The band of the bend of SiH bonded to two Cl and Si (the higher in wavenumber of 2 such; one mode per cell) at the reacting site after the step SiHCl3(g) → SiHCl2* + Cl* (at the two atoms of one dimer (bare Si and bare Si)) on otherwise Cl-terminated Si(001)-2×1 (2.4 nm² cell) was studied in r2SCAN+rVV10 (remark: not checked against measurements; the product may have lower forms), where its per-cell infrared absorption intensity for light polarized normal to the surface equals 2.1 km/mol.

Within r2SCAN+rVV10, the band of the bend of OH bonded to Hf and Si (one mode per cell) at the reacting site after the step O-HfCl(OH)2* + H2O → O-Hf(OH)3* + HCl (earlier: HfCl4 binds at O-H and loses Cl as HCl, then H2O replaces the grafted group's Cl with OH, releasing HCl (twice)) on OH-terminated α-cristobalite SiO₂(101) with 4.9 single Si-OH groups per nm² (1.6 nm² cell) (remark: not checked against measurements; the product may have lower forms) is found to have a per-cell infrared absorption intensity for light polarized normal to the surface of 9.2 km/mol.

The band of the O-H stretch of weakly hydrogen-bonded OH bonded to two Hf (the lower in wavenumber of 2 such; one mode per cell) at the reacting site before the step O-H* + O-HfCl3* → (O)2HfCl2* + HCl (earlier: HfCl4 binds at O-H and loses Cl as HCl) on a-HfO₂ (6.7 OH/nm²) (1.2 nm² cell) was studied in r2SCAN+rVV10 (remark: not checked against measurements; one small patch, and a learned potential made the glass), where its per-cell infrared absorption intensity for light polarized normal to the surface equals 71 km/mol.

Within rev-vdW-DF2, the band of the N-H stretch of hydrogen-bonded NH2 bonded to Hf and Si (one mode per cell) at the reacting site after the step N-H* + Hf(NMe2)4 → N-Hf(NMe2)3* + HNMe2 on β-Si3N4(10-10) with 4.5 NH2 and 4.5 NH per nm² (1.3 nm² cell) (remark: not checked against measurements; the product may have lower forms) is found to have a per-cell infrared absorption intensity for light polarized normal to the surface of 1.6 km/mol.